DFT (PBEsol) predicts that MnAg2 in C2/m (+1.5% biaxial strain in the (010) plane) has a d_max from Ag to its first coordination shell of 2.955 Å and a strain along the (010) plane normal of -2.337 %.

DFT (PBEsol) gives CsNpAgS₃ in Cmcm, No. 63 (+2.4% biaxial strain in the (001) plane) a d_max from Ag to its first coordination shell of 2.535 Å and a strain along the (001) plane normal of -0.527 %.

hybrid DFT (HSE06) gives AgSbS2 in Pnma a d_max from Ag to its first coordination shell of 2.609 Å.

r²SCAN+D3(BJ) gives AgC₄N₃ in Ima2, No. 46 a d_max from Ag to its first coordination shell of 2.229 Å.

hybrid DFT (HSE06) gives Ag₂CdGeSe₃Te in Cm, No. 8 (-0.5% uniaxial strain along [100]) a d_max from Ag to its first coordination shell of 2.775 Å and an avg. transverse strain εT of 0.178 %.

DFT (r2SCAN) gives AgIn₅ in Cmmm, No. 65 a d_max from Ag to its first coordination shell of 3.221 Å.

DFT (r2SCAN) predicts that AgC₂N₃ in Pnma, No. 62 (+3% biaxial strain in the (001) plane) has a d_max from Ag to its first coordination shell of 2.077 Å and a strain along the (001) plane normal of -3.195 %.

DFT (r2SCAN) gives YIrAgAl₅ in C2/m, No. 12 (+1% uniaxial strain along [010]) a d_max from Ag to its first coordination shell of 2.763 Å and an avg. transverse strain εT of -0.329 %.

DFT (r2SCAN) predicts that Mg₄La₂AuAg in Amm2, No. 38 (+3.6% biaxial strain in the (010) plane) has a d_max from Ag to its first coordination shell of 3.247 Å and a strain along the (010) plane normal of -4.597 %.

hybrid DFT (HSE06) predicts that CsRbAg6Te4 in C2/m (-0.8% uniaxial strain along [001]) has a d_max from Ag to its first coordination shell of 3.085 Å and an avg. transverse strain εT of 0.355 %.

DFT (r2SCAN) predicts that TaCoAg in Cmcm (-0.8% uniaxial strain along [010]) has a d_max from Ag to its first coordination shell of 3.259 Å and an avg. transverse strain εT of 0.190 %.

DFT (r2SCAN) gives NbAu₆Ag in C2/m, No. 12 (-2.4% uniaxial strain along [001]) a d_max from Ag to its first coordination shell of 2.956 Å and an avg. transverse strain εT of 1.047 %.

DFT (PBEsol) predicts that AgBiS in P1, No. 1 (at 4 GPa) has a d_max from Ag to its first coordination shell of 2.641 Å and a volume change of -7.623 %.

DFT (PBEsol) gives Ag₂GeS₃ in Cc, No. 9 (+3% biaxial strain in the (001) plane) a d_max from Ag to its first coordination shell of 2.567 Å and a strain along the (001) plane normal of -2.947 %.

DFT (r2SCAN) gives wurtzite-stannite Ag₂HgSnSe₄ a d_max from Ag to its first coordination shell of 2.682 Å.

hybrid DFT (HSE06) predicts that Ag2In2STe3 in C2 (at 6 GPa) has a d_max from Ag to its first coordination shell of 2.845 Å and a volume change of -12.43 %.